Computed values

According to PET-OMat-S (machine-learned potential), Sr2IrNi2 [Immm] (remark: without LO-TO splitting) has a top optical phonon of 214 cm⁻¹. At the MACE-MPA-0 (machine-learned potential) level, atokite (Pd3Sn) ((110) in-plane biaxial strain of +3%) shows a lowest optical phonon at the zone centre (negative if imaginary) of 82.59 cm⁻¹. According to DFT-PBEsol, Cs2LiRhCl6 [No. 164] has an energy of formation of -1.56 eV per atom. According to EAM (force field), hcp Al [P63/mmc] (+1.6% uniaxial strain along [0001], other dimensions held) has a lowest optical phonon at the zone centre (negative if imaginary) of 123.7 cm⁻¹. According to PET-OMAD-S+D3(BJ) (machine-learned potential), LuScV2O8 [I-4m2] has a volume of 12.0 Å³ per atom. According to rVV10, Hf2NbSe6 [R-3] has a lowest optical phonon at the zone centre (negative if imaginary) of 58.41 cm⁻¹. At the BLYP+U level, RuAsO4 [No. 109] shows a theoretical band gap of 0.00 eV. At the DFT-PBEsol level, In5AlP4Sb2 [P3m1] shows an elastic constant C44 of 22.88 GPa, a Poisson's ratio (Hill average) of 0.303, a Vickers hardness (empirical estimate) of 3.941 GPa, a longitudinal speed of sound in a polycrystal of 4.344 km/s, a transverse speed of sound in a polycrystal of 2.308 km/s and an elastic Debye temperature of 254.8 K. At the r2SCAN+D3(BJ)-ATM level, CaMgC3 [No. 31] shows a mean electronic relative permittivity of 5.848 and a long-wavelength refractive index (mean over directions) of 2.418. At the DFT-r2SCAN level, RhCuTe4 [No. 10] (under 4 GPa) (remark: without LO-TO splitting) shows a top optical phonon of 227 cm⁻¹. According to MACE-MPA-0 (machine-learned potential), Na2TiWN4 [No. 82] has a shear modulus (Hill average) of 29.55 GPa, a Young's modulus (Hill average) of 74.68 GPa, an elastic constant C11 of 96.78 GPa, an elastic constant C12 of 26.18 GPa, an elastic constant C13 of 41.10 GPa and an elastic constant C33 of 66.30 GPa. At the rVV10 level, TiPdPtTe3Se3 [R3] shows an energy of formation of -0.44 eV per atom. According to PET-OMAD-S (machine-learned potential), NaLi2SeCl [No. 107] has an energy of formation of -1.38 eV per atom. At the DFT-PBEsol level, LaTlSe2 [No. 166] shows a density of 6.756 g/cm³, a mean distance to the nearest neighbour of 3.066 Å, a lattice constant a of 4.352 Å, a lattice constant c of 22.54 Å and a mean distance from the La site to its 6 nearest neighbours of 2.989 Å. According to DFT-HSE06, LaNi2P2 [No. 139] (under 2.5 GPa) has a density of states within about 0.2 eV of the Fermi level of 0.270 states/eV per atom. According to PET-OMat-S (machine-learned potential), kesterite-type Cu2ZnSnSe4 ((100) in-plane biaxial strain of +1%) has an energy relative to the unstrained cell of 0.878 meV/atom and a mean in-plane stress, positive in tension of 0.605 GPa. According to WC, Hf2VRu [No. 123] (remark: not the ground state) has a net moment of 0.31 μB per atom. At the PET-OMat-S (machine-learned potential) level, ScInPbBr6 [No. 149] shows an elastic constant C44 of 4.82 GPa, a Poisson's ratio (Hill average) of 0.344, a longitudinal speed of sound in a polycrystal of 2.163 km/s, a transverse speed of sound in a polycrystal of 1.056 km/s and an elastic Debye temperature of 105.0 K. At the DFT-PBEsol level, Cd3Hg2SeTe4 [R3m] shows an energy of formation of -0.31 eV per atom. At the MACE-MPA-0 (machine-learned potential) level, Pd5Sn [R32] shows an elastic constant C44 of 30.35 GPa, a Poisson's ratio (Hill average) of 0.385, a longitudinal speed of sound in a polycrystal of 4.210 km/s, a transverse speed of sound in a polycrystal of 1.824 km/s and an elastic Debye temperature of 242.4 K. According to DFT-HSE06, Mg3Cu2In [P4/mmm] has a density of states within about 0.2 eV of the Fermi level of 0.256 states/eV per atom. According to DFT-HSE06, Ra4SO3 [No. 12] has a mean electron mass of 0.31 electron masses. At the DFT-r2SCAN level, B4NPAs2 [P-4m2] shows an energy of formation of -0.05 eV per atom. According to DFT-r2SCAN, ordered Mg0.5Hg0.5O [No. 166] has a static permittivity of 8.2. At the DFT-PBEsol level, MgCd3S3Se [P3m1] (+2.4% biaxial strain in the (0001) plane) shows a theoretical smallest direct gap of 1.062 eV. At the DFT-r2SCAN level, Ca2HfSe4 [No. 139] shows a density of 4.875 g/cm³, a mean distance to the nearest neighbour of 2.642 Å, a lattice constant a of 5.116 Å, a lattice constant c of 14.95 Å and a mean distance from the Ca site to its 9 nearest neighbours of 3.398 Å. At the DFT-HSE06 level, BaRu2GeP [No. 107] shows an elastic constant C33 of 74.00 GPa, an elastic constant C44 of 48.22 GPa, a Poisson's ratio (Hill average) of 0.200, a longitudinal speed of sound in a polycrystal of 4.558 km/s, a transverse speed of sound in a polycrystal of 2.792 km/s and an elastic Debye temperature of 336.8 K. At the rSCAN level, Ba2NiCu [No. 160] (in the unit cell of Ba2PtCu) shows a theoretical band gap of 0.00 eV. According to DFT-r2SCAN, Cu3Al3SeS5 [No. 157] (remark: doubtful: the gap is so narrow that the bands may be crossed or inverted) has a theoretical band gap of 0.14 eV. At the DFT-PBEsol level, LaPbSOCl [Pm] (remark: doubtful: the cell and its end members may not have kept one structure) shows an energy of mixing from LaPbO2Cl and LaPbS2Cl in the P21/m structure of 39.79 meV/atom. At the PET-OMAD-S (machine-learned potential) level, Hg2Zn4Se3Te3 [No. 156] shows an energy of formation of -0.37 eV per atom. At the DFT-HSE06 level, Cd2Zn3SSe4 [R3m] (-4.5% biaxial strain in the (11-20) plane, other dimensions held) shows a lowest optical phonon at the zone centre (negative if imaginary) of 22.58 cm⁻¹.